Computed values

## Zn20Fe2Tb (#227)
DFT-r2SCAN results
total magnetic moment μ_tot excluding 4f electrons: 2.35 μB per formula unit
magnetisation excluding the 4f contribution: 0.081 T
percent spin polarization at the Fermi level excluding 4f moments: -12

## BaTm2CoO5 (Pnma)
r²SCAN+U results
total magnetic moment μ_tot excluding 4f electrons: 0.00 μB per formula unit

## NpPr3K4S8 (#166)
r²SCAN+rVV10 results
total magnetic moment μ_tot excluding 4f electrons: 4 μB per formula unit
magnetisation excluding the 4f contribution: 0.11 T

## HoHg2 (P6/mmm)
DFT-r2SCAN results
total magnetic moment μ_tot excluding 4f electrons: 0.20 μB per formula unit
magnetisation excluding the 4f contribution: 0.034 T
percent spin polarization at the Fermi level excluding 4f moments: 21

## Al8Fe4Tb (#139)
DFT-r2SCAN results
total magnetic moment μ_tot excluding 4f electrons: 7.07 μB per formula unit
magnetisation excluding the 4f contribution: 0.43 T
percent spin polarization at the Fermi level excluding 4f moments: -45

## Dy3CoGaSe7 (P63)
DFT-r2SCAN results
total magnetic moment μ_tot excluding 4f electrons: 0.00 μB per formula unit

## Pd2PrO4 (#88)
DFT-r2SCAN results
total magnetic moment μ_tot excluding 4f electrons: 0.31 μB per formula unit
magnetisation excluding the 4f contribution: 0.041 T
percent spin polarization at the Fermi level excluding 4f moments: -31

## Dy12Mn5C15 (P-62m)
DFT-r2SCAN results
total magnetic moment μ_tot excluding 4f electrons: 2.5 μB per formula unit
magnetisation excluding the 4f contribution: 0.061 T
percent spin polarization at the Fermi level excluding 4f moments: -30

## Pm2Sm3PuN6 (C2/m)
DFT-r2SCAN results
total magnetic moment μ_tot excluding 4f electrons: 4.42 μB per formula unit
magnetisation excluding the 4f contribution: 0.27 T
percent spin polarization at the Fermi level excluding 4f moments: 61

## CuTm2B4O10 (#14)
r²SCAN+U results
total magnetic moment μ_tot excluding 4f electrons: 1 μB per formula unit
magnetisation excluding the 4f contribution: 0.078 T

## CoTbSi (#62)
DFT-r2SCAN results
total magnetic moment μ_tot excluding 4f electrons: 0.00 μB per formula unit

## Al8Fe4Tm (#139)
DFT-r2SCAN results
total magnetic moment μ_tot excluding 4f electrons: 6.93 μB per formula unit
magnetisation excluding the 4f contribution: 0.43 T
percent spin polarization at the Fermi level excluding 4f moments: -45